{"compound": "a-InGaZnO4", "system": "O atom (of a hydroxyl; neighbours Zn at 1.94 Å (which has 4 O), In at 2.09 Å (5 O); H at 0.972 Å; 0.97 Å from the defect) at interstitial H (charge +1; as a hydroxyl; nearest metals In at 2.6 Å, Ga at 2.7 Å, Zn at 2.7 Å, Zn at 2.8 Å and Ga at 3.0 Å), 1 eV line broadening, absolute energy scale set by the measured peak of ZnO", "method": "r²SCAN with a full core hole", "remark": "such values missed their lab check; a learned potential made the glass", "onset of the O K-edge absorption (where the cross-section reaches 0.25 Mb) [eV]": 533.15, "centroid of the O K-edge absorption (over 528 to 548 eV) [eV]": 539.51, "peak energy of the O K-edge absorption (the only peak) [eV]": 535.9}